With r2SCAN, we obtain for the pair of substitutional Mn on the Al site and off-centre substitutional O on the Ni site in NiAl (nickel monoaluminide) (space group No. 221) (CsCl-type structure, 108-site supercell, pair separation 4.52 Å, lattice-site separation 4.75 Å, no shared host neighbors, O coordinated by 4 Al and 1 Ni) a shortest O-Al interatomic distance of 1.97 angstrom and an off-center displacement of O of 1.17 angstrom.